Simulation summary

* polar Pca2_1 Hf0.5Zr0.5O2(001) slab between the (111) faces of two platinum electrodes shorted together, 8 cation planes thick, ordered alloy, fcc Pt strained to fit the film, abrupt single-domain model, polarization counted from cubic fluorite: LDA on r2SCAN+rVV10 geometries (remark: the same calculation in HSE06 missed its lab check; the electrode is strained by up to 5.7%; an electrode reconstructed) n-type SBH (polarization away from the interface) 2.41 eV, Schottky barrier for electrons ΦBn (P toward the contact) 2.52 eV, Φp (P pointing away from the interface) 1.57 eV, hole injection barrier at the electrode to which the polarization points 1.45 eV
* Rh(CH3NC(CH3)NCH2)(CO)2(ads) on RhAl(110) (Al/Rh termination): rev-vdW-DF2 (remark: some starts fell apart, so it may be short-lived) closest Rh(ads)–Al(surf) contact 2.30 angstrom, shortest Rh-Rh bond length at the adsorbate/surface interface 2.79 angstrom, closest C(ads)–Rh(surf) contact 2.01 angstrom, closest N(ads)–Al(surf) contact 2.00 angstrom, closest N(ads)–Rh(surf) contact 2.35 angstrom, longest C-N bond length in the adsorbate 1.49 angstrom
* β-Si3N4(0001) with 6.0 NH2 and 6.0 NH per nm², band of the N-H stretch of hydrogen-bonded NH2 bonded to Hf and Si (one mode per cell) at the reacting site after the step N-HfCl3* + NH3 → N-HfCl2(NH2)* + HCl (earlier: HfCl4 binds at N-H and loses Cl as HCl), 1.5 nm² cell: rev-vdW-DF2 (remark: such values missed their lab check in r2SCAN+rVV10; the product may have lower forms) harmonic wavenumber 3079 1/cm
* reaction Al(CH3CH(CH2)CH3)3Cl* + Ti(CH3)Cl2* → Al(CH3CH(CH2)CH3)2Cl* + Ti(CH3CH(CH2)CH3)(CH3)Cl2* on Al-terminated γ-TiAl(110): harmonic transition-state theory on r2SCAN+rVV10//rev-vdW-DF2 (remark: the same calculation in rev-vdW-DF2 missed its lab check on barriers; the slab's lower magnetic state isn't used) lg(k_rev/s⁻¹) at 300 °C, site-normalised, unit coverages -1.4
* interstitial Se inside the layer in free-standing monolayer WSe2 (2H) under 4% biaxial tension: r2SCAN+rVV10 (remark: such values missed their lab check) (2+/+) double donor level above the valence band -0.50 eV, (2+/+) double donor level below the conduction band 1.62 eV, absolute (+2/+1) transition level (vacuum level = 0) -5.90 eV
* monoclinic HfO2 (P21/c), interstitial Ir, net spin 1 μB at charge 0 and 0 μB at charge -1, in a metastable form at charge -1: r2SCAN + one-dimensional multiphonon theory with HSE06 coupling (remark: one charge is never the lowest (negative U); the host also self-traps holes; from an extrapolated curve; other routes probably dominate; such values missed their lab check badly, and real capture can be far faster) direct multiphonon hole capture cross-section at room temperature, charge state -1 1.1e-23 cm²
* bare Ge(001)-2×1 surface, reaction C (adatom) + Ge (top layer) → C (top layer) + Ge (adatom) (incorporation of an adatom), 2.56 nm² cell: RPBE//r2SCAN+rVV10 (remark: not checked against measurements; includes a rearrangement of the surface) reaction energy for incorporation (negative = exothermic) -0.98 eV
* 4H-SiC (P63mc), interstitial C next to interstitial N, 4H polytype, charge 0, spin 1/2, about C1 symmetry, nucleus: N with 1 C at 1.43 Å and 2 Si at 1.65 to 1.72 Å, part of the defect, 2.22 Å from the atom with the most spin: HSE06 (remark: this charge is never the stable one) ¹⁴N HFC principal value Aii (lowest in magnitude) 0.04 MHz, ¹⁴N principal hyperfine coupling constant (middle by magnitude) 0.52 MHz, principal ¹⁴N hyperfine coupling constant of largest magnitude -0.59 MHz, core contribution to A_iso(¹⁴N) -0.27 MHz
* MoO2(NH3)Br2* decomposition to MoO2(NH2)Br2* + H* over Mo/N-terminated β-Mo2N(001): harmonic transition-state theory on rev-vdW-DF2 (remark: this method missed its lab check on barriers; a much lower path may exist) 200 °C forward rate constant, log10(k/s⁻¹) -6.2, 300 °C forward rate constant, log10(k/s⁻¹) -2.9, 400 °C forward rate constant, log10(k/s⁻¹) -0.5, lg(k_rev/s⁻¹) at 300 °C, site-normalised, unit coverages -1.9
* gaseous Ru(PF3)2, name: bis(trifluorophosphine)ruthenium: ωB97X-D3(BJ) (remark: a ground state's spin is unsure) Ru–P distance (center to ligand) 2.156 angstrom, P–Ru–P angle 96 deg
* decomposition of adsorbed SiBr2Cl to adsorbed SiBrCl and adsorbed Br on the silicon-terminated (10-11) face of hexagonal MoSi2: harmonic transition-state theory on rev-vdW-DF2 (remark: this method missed its lab check on barriers; the surface itself rearranges) 200 °C forward rate constant, log10(k/s⁻¹) 11.5, 300 °C forward rate constant, log10(k/s⁻¹) 11.7, 400 °C forward rate constant, log10(k/s⁻¹) 11.9, lg(k_rev/s⁻¹) at 300 °C, site-normalised, unit coverages 3.6
* CH3CH(CH3)CH2C(CH3)CH3(a) → CH3CH(CH3)CHC(CH3)CH3(a) + H(a) on the Ru(0001) facet: rev-vdW-DF2 (remark: this method missed its lab check) energy barrier for the surface reaction from the adsorbed initial state 0.29 eV